InGaZnO4 quenched into the amorphous state at 3 K ps⁻¹, O atom (bonded to 3 Ga; 3.03 Å from the defect) at an O vacancy (charge 0; the missing O was bonded to 3 In; nearest metals In at 1.7 Å, In at 2.1 Å, In at 2.4 Å, Ga at 2.9 Å and Ga at 3.5 Å) by HSE06 on r2SCAN geometries (remark: such values missed their lab check; a learned potential made the glass) → C_Q(¹⁷O) 5.36 MHz